Simulation summary

[r²SCAN] Si_2Ge≡Ge• dangling bond with added H, near the SiO₂/relaxed Si₀.₅Ge₀.₅(001) interface, 0.6 Å from interface 2 on the Si₀.₅Ge₀.₅ side (remark: one site in one model; shallow levels aren't counted; a lower structure may be missing): lowest-energy charge state over the entire Si₀.₅Ge₀.₅ bandgap = 0.00 e